Computed values

According to DFT-LDA, rutile TiO2 ((001) film clamped to the lattice of RuO2, space group P42/mnm) (remark: not checked against measurements) has a calculated band-gap energy of 1.9 eV. According to LDA on r2SCAN+rVV10 geometries, a slab model of the orthorhombic Pbcn ZrO2 (011) surface (free-standing, 12 cation layers) (bare slab, Miller indices for a 5.0 × 5.6 × 5.2 Å cell) (remark: not checked against measurements; the Pbcn crystal isn't quite a minimum; the film left that phase as it relaxed, and what it became depends on the search) has a surface excess energy per unit area relative to the parent crystal, averaged over both sides of 1.224 J/m², an energy above the bulk monoclinic (P21/c) polymorph of 442.7 meV per cation and a vacuum-level difference ΔE_vac between the two sides (absolute value) of 0.01 eV. At the r2SCAN+rVV10 level, the reaction Mo(CO)6 → Mo(CO)5* + CO* at a full inhibitor layer of trimethylamine (bound by NMe3 → C3H8N* + ½ H2; 3.4 per nm²), less one molecule per cell, on clean W(110) surface (supercell area of 1.48 nm²) (remark: not checked against measurements; the inhibitors move aside, over an unknown barrier) shows a reaction energy from the separated reactants to the adsorbed products of -4.43 eV. At the r2SCAN meta-GGA level, the Li(i)–B(Si) pair in diamond cubic Si (charge 0, C3v symmetry, local vibrational mode: the highest of 2, mainly a stretch of Si-B) shows a Δω_harm (¹¹B→¹⁰B at defect B) of 26.3 cm^-1, a harmonic frequency shift on replacing the defect's ⁷Li with ⁶Li of 3.2 cm^-1 and an isotopic shift Δν in the harmonic approximation (³⁰Si relative to ²⁸Si at a site 2.09 Å from the B of the defect) of -2.0 cm^-1.